HSE06+D3 predicts that GeBr4 in I-42m has a calculated energy band gap of 4.43 eV.
r2SCAN gives BiHfBa₂O₆ in P1̄ a lattice parameter a of 6.019 Å, a cell parameter along the b axis of 6.021 Å, a lattice parameter c of 6.039 Å, a mass density of 8.088 g/cm³, an average nearest-neighbor distance ⟨d_NN⟩ of 2.224 Å and a shortest O–X distance (X in the first shell) of 2.069 Å.
PET-OMat-S (machine-learned potential) predicts that Sn₃Au₃CuAg in P3m1 (-3% biaxial strain in the (10-10) plane) has a cell volume per atom of 21.6 Å^3/atom.
HSE06 gives Cu₃Ti₂ in P4/nmm (+3.6% biaxial strain in the (001) plane, other dimensions held) a magnetic moment of 0.10 μB/atom.
PBEsol+DMFT predicts that Bi₈PtZnRh₂ in I4/mmm has a largest lasting magnetic moment of any d shell in the paramagnetic regime of 0.038 μB, a largest instantaneous d-shell moment m_inst of 1.124 μB and a quasiparticle mass enhancement factor m*/m_b of 1.030.
PET-OMAD-S (machine-learned potential) gives In₂B₄AsPSb₄ in Cm a formation energy of 0.25 eV/atom.
r2SCAN predicts that Cu₄La₄O₄SSe₃ in P4mm (+1.6% uniaxial strain along [110], other dimensions held) has a direction-averaged hole mass m_h (harmonic mean) of 0.735 m_0, an elastic strain energy of 2.213 meV/atom and a uniaxial stress σ (positive in tension) of 2.637 GPa.
HSE06 gives Ag₂SbAsSe₄ in Imma a calculated energy band gap of 0.00 eV.
mBEEF gives Ir₃SmB in Pm3̄m a magnetic moment of 1.05 μB/atom.
r2SCAN gives Ga₂IrHf₅ in I4/mmm a DOS within ~0.2 eV of E_F of 0.675 states/eV per atom, a VRH shear modulus G of 52.78 GPa, an isotropic Young's modulus in the Voigt–Reuss–Hill (VRH) scheme of 140.1 GPa, an elastic stiffness coefficient c11 of 204.5 GPa, an elastic stiffness coefficient c12 of 117.3 GPa and an elastic stiffness coefficient c13 of 107.1 GPa.
PBEsol predicts that Pd₅S in C2/m has a cell volume per atom of 14.4 Å^3/atom.
r2SCAN gives MoRe₃O₁₂ in Pmmm a cell volume per atom of 13.4 Å^3/atom.